DFT results

Q: What does hybrid DFT (HSE06) give for FeRu3P4 (space group C2)?
A: The volume is 13.1 Å^3/atom.

Task: estimate the EAM (force field) result for Cu6Al (space group R-3m).
Answer: volume 12.2 Å^3/atom